Calculated properties

HfZr2Se6 (P-31m, No. 162), 2D form, 2L by PBE+D3(BJ) → mean distance to the nearest neighbour 2.674 Å, height between the outermost atoms 9.261 Å, mean spacing of the layers 6.072 Å